1. dinickel silicide (Ni2Si) (Pnma), Ir impurity, rich limits from the elemental reference phases or the onset of spontaneous vacancy formation, neglecting secondary compound phases: optB86b-vdW on r²SCAN geometries (remark: the same calculation in r2SCAN missed its lab check) activation energy for Ni-vacancy-mediated diffusion at equilibrium under Ni-rich conditions, referenced to the most stable site 2.38 eV, activation energy for Ni-vacancy-mediated diffusion at equilibrium under Si-rich conditions, referenced to the most stable site 1.58 eV